DFT results

We ran rVV10 on antimony at the titanium position (Sb_Ti) in HfTiSe4 in P2/m, No. 10 (1 in every 4 substituted) and found that its substitution energy is 3.0 eV.
When TaCrB2 in Pm, No. 6 is calculated with r²SCAN, the lattice constant a is 3.133 Å, the lattice constant b is 3.033 Å, the lattice constant c is 4.426 Å, the density is 10.75 g/cm³, the mean distance to the nearest neighbour is 2.045 Å and the mean distance from Ta to its 7 nearest neighbours is 2.340 Å.
We ran AM05 on cesium at the potassium position (Cs_K) in K2P2O5F2 in C2/c, No. 15 (1 in every 8 substituted) (remark: doubtful: it includes the strain energy of another functional's geometry) and found that its substitution energy is 0.1 eV.
When the Ag9Cu(1 0 0) surface in C2/m, No. 12 (9.9 Å thick) is calculated with r²SCAN, the surface energy is 1.0 J/m².
We ran WC on the Zr4IrGa(1 0 0) surface in I422, No. 97 (16.5 Å thick) (remark: doubtful: it includes the strain energy of another functional's geometry) and found that its surface energy is 2.1 J/m².
When the Ba3MnSb2O6(10-10) surface in P-3m1, No. 164 (15.0 Å thick) is calculated with GGA-PBEsol, the net magnetic moment is 0.3 μB per atom.
When the K4InBr5(0 0 1) surface in I4/m, No. 87 (9.8 Å thick) is calculated with MS-B86bl (remark: doubtful: it includes the strain energy of another functional's geometry), the surface energy is 0.1 J/m².
We ran TM on gold at the palladium position (Au_Pd) in PdAl in P213, No. 198 (1 in every 16 substituted) and found that its density of states within about 0.4 eV of the Fermi level is 0.220 states/eV per atom.